DFT results

| crystal | space group | system | functional | remark | result |
|---|---|---|---|---|---|
| SnSeS | P1 | sheet, 1 layer | HSE06@PBE | - | calculated direct gap Eg,dir 2.134 eV |
| trigonal InGaNSb | P3m1 | - | DFT (LDA) | - | density of states N(E) averaged over approximately EF ± 0.4 eV 0.204 states/eV per atom |
| zinc-blende indium antimonide | - | Fe_In center, substitution level 1/16 | DFT (r2SCAN) | - | a 6.522 Å; avg. dopant–NN distance (4 neighbors) 2.643 Å; change in average atomic volume -1.732 % |
| monoclinic ordered GeS0.2Te0.8 | Cm | (010) surface plane, film 4.1 angstroms in thickness | DFT-PBE | doubtful: it includes the strain energy of another functional's geometry | surface energy 0.12 J/m² |
| monoclinic ordered NbWS0.5Se3.5 | Pm | Sb_Se center (site 7 of 7), x_Sb = 7.14% | PBE+D3(BJ) | - | density of states N(E) averaged over approximately EF ± 0.4 eV 0.364 states/eV per atom |
| Al3Ag | Pm-3m | - | MACE-MPA-0 (machine-learned potential) | - | G_Hill 11.09 GPa; VRH-averaged elastic modulus E 31.78 GPa; alloy formation energy referenced to the Fm-3m phases of silver and aluminum 37.63 meV per atom; isotropic Poisson ratio (VRH) 0.432; polycrystalline P-wave velocity 4.454 km s⁻¹; isotropic aggregate VS 1.536 km s⁻¹ |
| orthorhombic manganese arsenide | Pnma | (001) surface plane, film 8.9 angstroms in thickness | MACE-MPA-0 (machine-learned potential) | - | surface energy 0.98 J/m² |
| tetragonal ordered Hf0.25Zr0.5Ti0.25O2 | I-42m | neutral v_Zr center, 24 atoms per supercell | DFT (r2SCAN) | - | calculated width of the largest electronic gap close to EF 2.680 eV; calculated ε(lowest unoccupied) − ε(highest occupied) 0.096 eV |
| monoclinic SnPtS4 | C2/m | nanosheet, 4 layers thick | HSE06@PBE | - | E_vac − E_VBM 6.54 eV |
| trigonal In3PAsSb | P3m1 | (11-20) surface plane, film 6.5 angstroms in thickness | DFT-PBEsol | - | electron affinity (EA) 4.58 eV |
| ordered PtTe0.25S0.75Se | - | nanosheet | RPBE | doubtful: it includes the strain energy of another functional's geometry | E_mix (reference: PtSSe and PtTeSe sheets of the same type) -7.987 meV per atom |
| monoclinic PdNiGeSi | P21/m | neutral v_Ni center, 32 atoms per supercell | DFT-PBEsol | - | density of states N(E) averaged over approximately EF ± 0.4 eV 0.333 states/eV per atom |
| HfZrSnS6 | P3m1 | Bi substituting for Zr, 1 in 4 | PBE+D3(BJ) | - | calculated width of the largest electronic gap close to EF 0.817 eV; calculated ε(lowest unoccupied) − ε(highest occupied) 0.000 eV |
| WSeS | P-6m2 | Sb substituting for S (site 1 of 2), 1 in 12 | PBE+D3(BJ) | - | substitution energy E_sub 2.75 eV |
| rhombohedral PbSnSeTe | R3m | (11-20) surface plane, film 6.6 angstroms in thickness | HSEsol | - | electron affinity (EA) 4.02 eV |
| tetragonal CaBe2Ge2 | P4/nmm | (100) surface plane, film 4.0 angstroms in thickness | PBE+D3(BJ) | doubtful: the k-mesh, or the interpolation on it, may be too coarse | density of states N(E) averaged over approximately EF ± 0.2 eV 0.380 states/eV per atom |